1. TiV5Al2C4 [P3m1]: mBEEF (remark: doubtful: it includes the strain energy of another functional's geometry) enthalpy of formation -0.62 eV atom⁻¹
2. CsClI6 [R-3m, No. 166]: DFT-r2SCAN enthalpy of formation -0.68 eV atom⁻¹
3. Pb3ZnSe2Te2 [R-3m]: DFT-r2SCAN enthalpy of formation -0.47 eV atom⁻¹
4. K2LaRuO6 [Fm-3m, No. 225]: DFT-r2SCAN enthalpy of formation -1.92 eV atom⁻¹